Simulation summary

PBEsol predicts that the hop of a single In impurity into an adjacent Cu vacancy in Cu (Fm-3m) (migration path of 2.53 Å, initial-to-final site vector (0, 0.5, 0.5) in crystal coordinates) (remark: not checked against measurements) has an energy barrier of 0.37 eV.

r²SCAN gives the hop of a single Ti impurity into an adjacent Al vacancy in Al (Fm-3m) (migration path of 2.83 Å, initial-to-final site vector (0, 0.5, 0.5) in crystal coordinates) (remark: not checked against measurements) an energy barrier of 1.33 eV.

RPBE predicts that the hop of a host Al atom into an adjacent Al vacancy in Al3Zr (I4/mmm) (D0_23 phase, 2.95 Å hop of Al from Wyckoff position 4c to Wyckoff position 4e, jump vector (0, -0.5, -0.13) in fractional coordinates) (remark: not checked against measurements) has an energy barrier of 1.12 eV and an energy barrier of the reverse jump of 0.99 eV.

r²SCAN predicts that the hop of a single Sn impurity into an adjacent W vacancy in W (Im-3m) (migration path of 2.74 Å, initial-to-final site vector (0.5, 0.5, 0.5) in crystal coordinates) (remark: not checked against measurements) has an energy barrier of 0.54 eV.

RPBE gives the hop of a host Al atom into an adjacent Al vacancy in Al4Ca (I4/mmm) (Al(4e) → equivalent Al(4e), d = 2.55 Å, jump vector (0, 0, 0.23) in units of a, b, c) (remark: not checked against measurements) an energy barrier of 0.20 eV.

RPBE predicts that the jump of one host Si atom into a neighboring Si vacancy in CaSi (Cmcm) (3.9 Å jump with fractional vector 0, 0, -1) (remark: not checked against measurements) has an energy barrier of 1.99 eV.

RPBE predicts that the hop of a host Al atom into an adjacent Al vacancy in RuAl (Pm-3m) (migration path of 2.98 Å, initial-to-final site vector (1, 0, 0) in crystal coordinates) (remark: not checked against measurements; not relaxed in its magnetic state) has an energy barrier of 2.13 eV.

r²SCAN gives the hop of a single Co impurity into an adjacent Ru vacancy in Ru (P63/mmc) (migration path of 2.7 Å, initial-to-final site vector (1, 1, 0) in crystal coordinates) (remark: not checked against measurements) an energy barrier of 1.38 eV.

RPBE gives the hop of a host Si atom into an adjacent Si vacancy in PtSi (Pnma) (migration path of 3.56 Å, initial-to-final site vector (0.14, -0.5, -0.5) in crystal coordinates) (remark: not checked against measurements; the crystal distorts easily, so it may depend on the cell) an energy barrier of 1.33 eV.

PBEsol gives the hop of a single Zn impurity into an adjacent Au vacancy in Au (Fm-3m) (migration path of 2.92 Å, initial-to-final site vector (0, 0.5, 0.5) in crystal coordinates) (remark: not checked against measurements) an energy barrier of 0.32 eV.

r²SCAN predicts that the hop of a host Pd atom into an adjacent Pd vacancy in Pd2Si (P-62m) (Pd(3f) → Pd(3g), d = 2.82 Å, Δr = (-0.34, 0, 0.5) in fractional coordinates) (remark: not checked against measurements; the crystal distorts easily, so it may depend on the cell) has an energy barrier of 0.78 eV and an energy barrier of the reverse jump of 0.77 eV.

RPBE predicts that the hop of a host Pt atom into an adjacent Pt vacancy in PtAl (P213) (migration path of 3.02 Å, initial-to-final site vector (0.19, -0.31, 0.5) in crystal coordinates) (remark: not checked against measurements) has an energy barrier of 2.08 eV.

RPBE gives the hop of a single Re impurity into an adjacent Rh vacancy in Rh (Fm-3m) (migration path of 2.69 Å, initial-to-final site vector (0, 0.5, 0.5) in crystal coordinates) (remark: not checked against measurements; not relaxed in its magnetic state) an energy barrier of 2.54 eV.

PBEsol gives the jump of one host Al atom into a neighboring Al vacancy in CuAl2 (I4/mcm) (3.07 Å jump with fractional vector -0.32, 0, -0.5) (remark: not checked against measurements) an energy barrier of 1.10 eV.

RPBE predicts that the hop of a host Si atom into an adjacent Si vacancy in IrSi (Pnma) (migration path of 2.71 Å, initial-to-final site vector (-0.36, -0.5, -0.13) in crystal coordinates) (remark: not checked against measurements; the crystal distorts easily, so it may depend on the cell; may depend on the cell's size) has an energy barrier of 1.10 eV.

r²SCAN predicts that the jump of one host Al atom into a neighboring Al vacancy in Al3Ni (Pnma) (2.73 Å jump with fractional vector 0.16, 0.11, 0.5, from the 8d Al site to an equivalent one) (remark: not checked against measurements) has an energy barrier of 0.37 eV.

RPBE gives the hop of a host Al atom into an adjacent Al vacancy in Al6Re (Cmcm) (Al site 8f → equivalent site, d = 2.51 Å, fractional (Δx, Δy, Δz) = (0, -0.26, -0.2)) (remark: not checked against measurements) an energy barrier of 0.54 eV.

PBEsol predicts that the hop of a host Si atom into an adjacent Si vacancy in Ru2Si (Pnma) (migration path of 3.47 Å, initial-to-final site vector (-0.5, 0, -0.3) in crystal coordinates) (remark: not checked against measurements) has an energy barrier of 3.31 eV.

PBEsol predicts that the hop of a host Au atom into an adjacent Au vacancy in AuAl (P21/m) (initial site Au 2e (first neighbor Al, 2.61 Å), final site Au 2e (first neighbor Al, 2.59 Å), jump distance 3.1 Å, fractional Δx = -0.12, Δy = 0, Δz = -0.48, lattice angle β = 92°) (remark: not checked against measurements) has an energy barrier of 1.30 eV and an energy barrier of the reverse jump of 1.21 eV.

RPBE gives the hop of a host Al atom into an adjacent Al vacancy in Al3V (I4/mmm) (D0_22 phase, 2.78 Å hop of Al from Wyckoff position 2b to Wyckoff position 4d, jump vector (-0.5, 0, -0.25) in fractional coordinates) (remark: not checked against measurements) an energy barrier of 0.84 eV and an energy barrier of the reverse jump of 1.08 eV.

r²SCAN gives the hop of a single Al impurity into an adjacent Ir vacancy in Ir (Fm-3m) (migration path of 2.72 Å, initial-to-final site vector (0, 0.5, 0.5) in crystal coordinates) (remark: not checked against measurements) an energy barrier of 0.67 eV.

RPBE gives the hop of a host Si atom into an adjacent Si vacancy in YSi (Cmcm) (migration path of 4.28 Å, initial-to-final site vector (-1, 0, 0) in crystal coordinates) (remark: not checked against measurements; not relaxed in its magnetic state) an energy barrier of 3.92 eV.

PBEsol predicts that the jump of one host Mo atom into a neighboring Mo vacancy in Al8Mo3 (C2/m) (3.68 Å jump with fractional vector 0.09, 0, -0.34, from the 2a Mo site to the 4i Mo site, cell with β = 101°) (remark: not checked against measurements; another atom leaves its site on the way) has an energy barrier of 7.28 eV and an energy barrier of the reverse jump of 7.57 eV.

PBEsol predicts that the hop of a single Al impurity into an adjacent Ag vacancy in Ag (Fm-3m) (migration path of 2.9 Å, initial-to-final site vector (0, 0.5, 0.5) in crystal coordinates) (remark: not checked against measurements) has an energy barrier of 0.52 eV.

r²SCAN predicts that the hop of a single Hf impurity into an adjacent Ta vacancy in Ta (Im-3m) (migration path of 2.86 Å, initial-to-final site vector (0.5, 0.5, 0.5) in crystal coordinates) (remark: not checked against measurements) has an energy barrier of 0.59 eV.

r²SCAN predicts that the hop of a single Zn impurity into an adjacent Nb vacancy in Nb (Im-3m) (migration path of 2.86 Å, initial-to-final site vector (0.5, 0.5, 0.5) in crystal coordinates) (remark: not checked against measurements) has an energy barrier of 0.79 eV.

RPBE predicts that the hop of a host Pd atom into an adjacent Pd vacancy in Pd2Al3 (P-3m1) (migration path of 4.22 Å, initial-to-final site vector (1, 1, 0) in crystal coordinates) (remark: not checked against measurements; the jump passes through an intermediate minimum) has an energy barrier of 2.04 eV.

PBEsol predicts that the hop of a host Pt atom into an adjacent Pt vacancy in Pt2Si (I4/mmm) (migration path of 2.79 Å, initial-to-final site vector (-0.5, 0.5, 0) in crystal coordinates) (remark: not checked against measurements; the jump passes through an intermediate minimum) has an energy barrier of 1.29 eV.

PBEsol gives the jump of one host Ti atom into a neighboring Ti vacancy in TiSi2 (Cmcm) (3.31 Å jump with fractional vector 0, -0.21, 0.5) (remark: not checked against measurements) an energy barrier of 4.87 eV.

RPBE gives the hop of a host Pt atom into an adjacent Pt vacancy in Pt2Al3 (P-3m1) (migration path of 4.23 Å, initial-to-final site vector (0.33, 0.67, 0.67) in crystal coordinates) (remark: not checked against measurements; the jump passes through an intermediate minimum) an energy barrier of 2.33 eV.

r²SCAN gives the hop of a host Si atom into an adjacent Si vacancy in LuSi (Cmcm) (migration path of 4.13 Å, initial-to-final site vector (-1, 0, 0) in crystal coordinates) (remark: not checked against measurements) an energy barrier of 4.27 eV.

RPBE predicts that the hop of a host Hf atom into an adjacent Hf vacancy in HfAl (Cmcm) (migration path of 3.25 Å, initial-to-final site vector (1, 0, 0) in crystal coordinates) (remark: not checked against measurements) has an energy barrier of 2.31 eV.